Ir8 Pd1 (100) (I4/mmm, no. 139), 8.1 Å thick film / r2SCAN / DOS near EF (about ±0.2 eV): 1.175 states/eV per atom
Ga3 Ni1 Sr1 (100) (I4mm, no. 107), 6.4 Å thick film / r²SCAN+rVV10 / DOS near EF (about ±0.2 eV): 0.622 states/eV per atom
Pt2 Sc1 Y1 (110) (Fm-3m, no. 225), 4.8 Å thick film / r2SCAN (remark: doubtful) / DOS near EF (about ±0.2 eV): 0.750 states/eV per atom
Ca1 Ga1 Pd1 Zn1 (11-20) (R3m, no. 160), 8.7 Å thick film / r2SCAN / DOS near EF (about ±0.2 eV): 0.625 states/eV per atom
Co1 Cu2 Pt2 (11-20) (R3m, no. 160), 6.7 Å thick film / r2SCAN / DOS near EF (about ±0.2 eV): 0.574 states/eV per atom / spin polarization near EF: -32.36 % / highest spin magnetic moment among all atomic sites: 2.152 μ_B
ZrAu2, (100) film, about 7 Å thick / PBEsol / DOS near EF (about ±0.2 eV): 0.830 states/eV per atom
SrRuGe3 (I4mm) / N12 / DOS near EF (about ±0.2 eV): 0.583 states/eV per atom
C1 Fe2 Sn2 Y2 (C2/m, no. 12) / r2SCAN / DOS near EF (about ±0.2 eV): 0.557 states/eV per atom / Hill shear modulus: 49.82 GPa / Hill-averaged Young's modulus: 128.4 GPa / Poisson's ratio (Voigt–Reuss–Hill average): 0.289 / polycrystalline longitudinal sound velocity: 4.937 km/s / transverse elastic wave velocity in the polycrystal: 2.689 km/s
Mo1 Ta8 (I4/mmm, no. 139) / PBEsol / DOS near EF (about ±0.2 eV): 1.165 states/eV per atom / Hill shear modulus: 74.89 GPa / Hill-averaged Young's modulus: 201.4 GPa / elastic stiffness c11: 316.6 GPa / elastic stiffness c12: 166.3 GPa / elastic stiffness c13: 162.8 GPa
Ga2 Nb1 Ta2 (P4/mbm, no. 127) / WC / DOS near EF (about ±0.2 eV): 0.355 states/eV per atom
Hf2 Se6 Ta1 (R-3, no. 148), 2D slab, layer count 4 / vdW-DF-C09 / DOS near EF (about ±0.2 eV): 0.427 states/eV per atom
N3 Y2 Zr1 (10-10) (P-3m1, no. 164), 8.7 Å thick film / r2SCAN / DOS near EF (about ±0.2 eV): 0.341 states/eV per atom
Cu1 La2 Mg4 Pt1 (Amm2, no. 38) / r2SCAN / DOS near EF (about ±0.2 eV): 0.510 states/eV per atom
Ca2 Ir1 Pd1 Zn1 (100) (Imm2, no. 44), 4.2 Å thick film / PBEsol / DOS near EF (about ±0.2 eV): 0.569 states/eV per atom
Co4 Pt1 Rh2 (11-20) (R3m, no. 160), 3.9 Å thick film / PBEsol / DOS near EF (about ±0.2 eV): 1.590 states/eV per atom / spin polarization near EF: -33.88 % / highest spin magnetic moment among all atomic sites: 2.008 μ_B
Mo2 Nb1 Se4 Te2 (Cm, no. 8), 2D slab, layer count 2 / r2SCAN / DOS near EF (about ±0.2 eV): 0.566 states/eV per atom